Computed values

| Compound | System | Theory | Breaking Re–F bond length [Å] | Order of the breaking rhenium-fluorine bond from Mayer analysis | Breaking H–N bond length [Å] | Order of the breaking hydrogen-nitrogen bond from Mayer analysis | r(Re–N) for the bond being formed [Å] | Forming-bond Re-N Mayer BO |
|---|---|---|---|---|---|---|---|---|
| TS of the protolysis ReF$_{6}$(g) + N$_{2}$H$_{4}$(g) → Re(NH$_{2}$NH)F$_{5}$(g) + HF(g) | doublet path | ωB97X-D3(BJ) | 2.15 | 0.52 | 1.20 | 0.54 | 2.08 | 1.35 |